A vacancy on O's site in monoclinic HfO2 [P2_1/c] (threefold O site, neutral) was studied in DFT-PBEsol (remark: a lower structure may have been missed; this charge state may not be the stable one), where its shortest vacancy–Hf distance equals 1.98 angstrom, its separation between the vacant lattice site and the 2nd closest neighboring hafnium atom equals 2.02 angstrom, its 3rd shortest vacancy–Hf distance equals 2.13 angstrom, its shortest vacancy–O distance equals 2.46 angstrom and its separation between the vacant lattice site and the 2nd closest neighboring oxygen atom equals 2.52 angstrom.